Computed values

Task: estimate the GFN1-xTB (tight binding) result for NbWMoS6 in P3m1 (remark: doubtful: it relaxed to a cell whose proportions differ from the given one's by over 8%).
Answer: mean atomic volume 17 A^3/atom

Q: What does MS-B86bl give for monoclinic CsVCl$_6$ in C2/m, no. 12 (remark: doubtful: it relaxed to a cell whose proportions differ from the given one's by over 8%)?
A: The mean atomic volume is 41 A^3/atom.

Task: estimate the GGA-PBEsol result for orthorhombic InGa$_2$Y$_3$N$_6$ in Amm2, no. 38.
Answer: mean atomic volume 15 A^3/atom

Task: estimate the r²SCAN result for Ba2MgMoO6 in P4/mmm (P4/mmm order with 33% unlike pairs).
Answer: mean atomic volume 14 A^3/atom

Task: estimate the LDA result for orthorhombic Ti$_3$NbO$_8$ in Cmmm, no. 65.
Answer: mean atomic volume 9 A^3/atom

Q: What does PET-OMAD-S (machine-learned potential) give for triclinic ordered Cd$_{0.2}$Mg$_{0.2}$Zn$_{0.6}$O in P1, no. 1 (-1.2% axial strain in the [010] direction)?
A: The mean atomic volume is 13 A^3/atom.

Q: What does EAM (force field) give for orthorhombic TiW$_2$Al$_6$ in C222, no. 21 (at 3 GPa)?
A: The mean atomic volume is 17 A^3/atom.

Task: estimate the GGA-PBEsol result for L12 FePd$_3$ in Pm$\bar{3}$m, no. 221.
Answer: mean atomic volume 14 A^3/atom

Task: estimate the r²SCAN result for rhombohedral Pb$_3$CdSnTe$_5$ in R3m, no. 160 (ordered R3m structure with 7% unlike-atom pairs).
Answer: mean atomic volume 33 A^3/atom

Task: estimate the r²SCAN result for orthorhombic ordered AlAs$_{0.5}$Sb$_{0.5}$ in Aem2, no. 39.
Answer: mean atomic volume 26 A^3/atom

Q: What does Stillinger-Weber (force field) give for orthorhombic ordered Hg$_{0.4}$Cd$_{0.6}$Se$_{0.8}$Te$_{0.2}$ in Imm2, no. 44 (biaxially strained by -1% in the (100) plane)?
A: The mean atomic volume is 29 A^3/atom.

Task: estimate the GGA-PBEsol result for tetragonal CoTe in I4/m, no. 87.
Answer: mean atomic volume 19 A^3/atom